Simulation summary

wurtzite AlN, Ti on the Al site paired with Ge on the Al site, Q = -1, S = 1/2, point group ~Cs | PBEsol on HSE06 geometries | combined contribution of all aluminum atoms to the net spin magnetisation 0.09 electrons | combined contribution of all germanium atoms to the net spin magnetisation 0.06 electrons | combined contribution of all nitrogen atoms to the net spin magnetisation 0.13 electrons | combined contribution of all titanium atoms to the net spin magnetisation 0.73 electrons